First-principles data

Ba2Ca(BO3)2 in C2/m
functional: r2SCAN meta-GGA
wavenumber ν̃ of the most intense IR line: 1228 cm⁻¹
infrared intensity I_IR of the strongest IR-active phonon: 2534 km/mol
sum of infrared (IR) band intensities: 8080 km/mol
maximum polar-mode LO frequency ω_LO: 1332 cm⁻¹

Cu(IO3)(OH) in No. 62
functional: r2SCAN+rVV10 and HSE06
wavenumber ν̃ of the most intense IR line: 3382 cm⁻¹
infrared intensity I_IR of the strongest IR-active phonon: 971 km/mol
sum of infrared (IR) band intensities: 5282 km/mol
maximum polar-mode LO frequency ω_LO: 3410 cm⁻¹

MgCd4S5 in I-4
functional: r2SCAN+rVV10 and r2SCAN
wavenumber ν̃ of the most intense IR line: 249 cm⁻¹
infrared intensity I_IR of the strongest IR-active phonon: 1238 km/mol
sum of infrared (IR) band intensities: 2936 km/mol
maximum polar-mode LO frequency ω_LO: 369 cm⁻¹

Y4GeO8 in No. 62
functional: r2SCAN meta-GGA
wavenumber ν̃ of the most intense IR line: 338 cm⁻¹
infrared intensity I_IR of the strongest IR-active phonon: 1705 km/mol
sum of infrared (IR) band intensities: 9813 km/mol
maximum polar-mode LO frequency ω_LO: 779 cm⁻¹

CdI2-type HfS2
functional: r2SCAN+rVV10 and r2SCAN
wavenumber ν̃ of the most intense IR line: 158 cm⁻¹
infrared intensity I_IR of the strongest IR-active phonon: 1744 km/mol
sum of infrared (IR) band intensities: 1822 km/mol
maximum polar-mode LO frequency ω_LO: 329 cm⁻¹

Ag3P2O7 in No. 74
functional: PBEsol+U
wavenumber ν̃ of the most intense IR line: 977 cm⁻¹
infrared intensity I_IR of the strongest IR-active phonon: 3023 km/mol
sum of infrared (IR) band intensities: 7597 km/mol
maximum polar-mode LO frequency ω_LO: 1128 cm⁻¹

Al3AsTe3 in Cm
functional: r2SCAN+rVV10 and r2SCAN
wavenumber ν̃ of the most intense IR line: 309 cm⁻¹
infrared intensity I_IR of the strongest IR-active phonon: 445 km/mol
sum of infrared (IR) band intensities: 2163 km/mol
maximum polar-mode LO frequency ω_LO: 392 cm⁻¹

double perovskite Sr2CaTeO6
functional: r2SCAN meta-GGA
wavenumber ν̃ of the most intense IR line: 636 cm⁻¹
infrared intensity I_IR of the strongest IR-active phonon: 759 km/mol
sum of infrared (IR) band intensities: 6481 km/mol
maximum polar-mode LO frequency ω_LO: 735 cm⁻¹

monoclinic Lu2O3 in C2/m
functional: r2SCAN meta-GGA
wavenumber ν̃ of the most intense IR line: 294 cm⁻¹
infrared intensity I_IR of the strongest IR-active phonon: 906 km/mol
sum of infrared (IR) band intensities: 3795 km/mol
maximum polar-mode LO frequency ω_LO: 643 cm⁻¹

Ba2LaInO5 in Cmc21
functional: r2SCAN meta-GGA
wavenumber ν̃ of the most intense IR line: 201 cm⁻¹
infrared intensity I_IR of the strongest IR-active phonon: 810 km/mol
sum of infrared (IR) band intensities: 6713 km/mol
maximum polar-mode LO frequency ω_LO: 558 cm⁻¹

Sc6MoO12 in R-3
functional: r2SCAN meta-GGA
wavenumber ν̃ of the most intense IR line: 463 cm⁻¹
infrared intensity I_IR of the strongest IR-active phonon: 5629 km/mol
sum of infrared (IR) band intensities: 26884 km/mol
maximum polar-mode LO frequency ω_LO: 769 cm⁻¹

NiPS4 in No. 2
functional: r2SCAN+rVV10 and PBEsol+U
wavenumber ν̃ of the most intense IR line: 601 cm⁻¹
infrared intensity I_IR of the strongest IR-active phonon: 975 km/mol
sum of infrared (IR) band intensities: 3225 km/mol
maximum polar-mode LO frequency ω_LO: 640 cm⁻¹

W3MoSe4S4 in No. 156
functional: r2SCAN+rVV10 and r2SCAN
wavenumber ν̃ of the most intense IR line: 293 cm⁻¹
infrared intensity I_IR of the strongest IR-active phonon: 94.5 km/mol
sum of infrared (IR) band intensities: 151 km/mol
maximum polar-mode LO frequency ω_LO: 431 cm⁻¹

orthorhombic LaLuO3
functional: r2SCAN meta-GGA
wavenumber ν̃ of the most intense IR line: 223 cm⁻¹
infrared intensity I_IR of the strongest IR-active phonon: 740 km/mol
sum of infrared (IR) band intensities: 4557 km/mol
maximum polar-mode LO frequency ω_LO: 599 cm⁻¹

Zr2RuPtSb2 in No. 122
functional: r2SCAN meta-GGA
wavenumber ν̃ of the most intense IR line: 219 cm⁻¹
infrared intensity I_IR of the strongest IR-active phonon: 592 km/mol
sum of infrared (IR) band intensities: 2262 km/mol
maximum polar-mode LO frequency ω_LO: 252 cm⁻¹

BaLa2O4 in No. 63
functional: r2SCAN meta-GGA
wavenumber ν̃ of the most intense IR line: 180 cm⁻¹
infrared intensity I_IR of the strongest IR-active phonon: 2140 km/mol
sum of infrared (IR) band intensities: 6302 km/mol
maximum polar-mode LO frequency ω_LO: 524 cm⁻¹